Simulation summary

fcc Ag(111) on top of fluorite CaF2(111) was studied in r²SCAN+rVV10, where its shortest distance across the interface equals 2.69 angstrom and its interfacial dipole equals 0.68 eV. Within r²SCAN+rVV10 with HSE06 band edges, the cubic InAs(110)/orthorhombic Pb2OClF(001) heterojunction is found to have a valence band offset ΔE_v (positive if lower in Pb2OClF) of 2.50 eV and a conduction band offset ΔE_c (positive if lower in Pb2OClF) of -0.55 eV.